When ErSi in contact with SiGe(001) is calculated with r²SCAN with HSE06 band edges (remark: this method failed a lab check: a barrier's change between two contacts on one III–V crystal; this method failed a lab check: a barrier's change between two nitrides or other such compounds on Si or Ge; 4f levels left out), the n-type SBH is 0.589 eV and the p-type SBH is 0.445 eV.